Simulation summary

We ran revTPSS on Ca2 N2 P2 Sn1 Zr1 (space group P2/m) (remark: doubtful: it includes the strain energy of another functional's geometry) and found that its energy of mixing from Ca2ZrSnN4 and Ca2ZrSnP4 in the P2/m structure is 317.0 meV/atom.